BaRh2In5 (space group Immm)
functional: DFT (r2SCAN)
n(In 5p) per atom summed over filled states: 2.1
occupied In 5p band centre relative to EF: -2.91 eV